Task: estimate the r2SCAN with semicore states result for an O atom (bonded to 1 In and 2 Ga at 1.90 to 2.11 Å) in amorphous InGaZnO4 cooled from the melt at 3 K/ps (defect-free, quenched sample 1) (remark: such values missed their lab check; a learned potential made the glass).
Answer: ¹⁷O quadrupole coupling constant (C_Q) 4.06 MHz